r2SCAN predicts that interstitial H in a stack of monoclinic HfO₂(010) between TiN(001) electrodes with 3.7 extra O per nm² (defect in the m-HfO₂ layer, 4.5 Å away from the electrode's terminating plane at interface 1, at a density of 9.4 × 10¹³ cm⁻²) (remark: one site in one model; only one void was searched; not checked against measurements) has an E_f(EF,electrode) relative to molecular H₂ of 0.56 eV.